{"compound": "rhombohedral InNi3Sn2", "space_group": "R32, rhombohedral", "method": "PBEsol", "remark": "doubtful", "energy of mixing from NiSn and NiIn in the P63/mmc structure [meV/atom]": -7.680}